F6 Mg2 Pb1 (11-20) in P-31m, no. 162, 10.6 Å thick film by r2SCAN -> computed min. direct gap 5.830 eV
BeZnGe2As4 in I-4, (100) surface, 11.0 Å film by r²SCAN+D3(BJ)-ATM -> computed min. direct gap 1.084 eV
YCuO3 in Pnma, (100) surface, 6.2 Å film by HSE12 -> computed min. direct gap 2.347 eV
Cd4 Te5 Zn1 (100) in I-4, no. 82, 15.2 Å thick film by r2SCAN -> computed min. direct gap 1.314 eV [expt.: Cd0.8Zn0.2Te (alloy, F-43m): optical gap 1.57 eV (300 K, transmission cut-on energy, optical transmission)]
Al5 As1 P1 Sb3 (100) in Imm2, no. 44, 8.4 Å thick film by sX-LDA -> computed min. direct gap 1.149 eV
AgGaTe2 in P21/c, (010) surface, 12.2 Å film by HISS -> computed min. direct gap 2.208 eV [expt.: bulk AgGaTe2 (chalcopyrite, I-42d): band gap 1.32 eV (298 K, direct)]
Cd2 O1 Se1 (100) in Cmc2_1, no. 36, 3.7 Å thick film by HSE06 -> computed min. direct gap 2.783 eV
Ge1 Sn4 Te5 (110) in I4, no. 79, 13.9 Å thick film by HSE06 -> computed min. direct gap 1.219 eV
Br6 Sn1 Zr1 in C2/m, no. 12 by GW (G0W0 from r²SCAN) -> computed min. direct gap 3.234 eV
Al1 N1 O1 Zn1 in Pca2_1, no. 29 by HSEsol -> computed min. direct gap 3.561 eV
YScCS in P63mc by HSE06 -> computed min. direct gap 1.187 eV
As1 Na1 Sr1 in F-43m, no. 216 by HSE06 -> computed min. direct gap 2.111 eV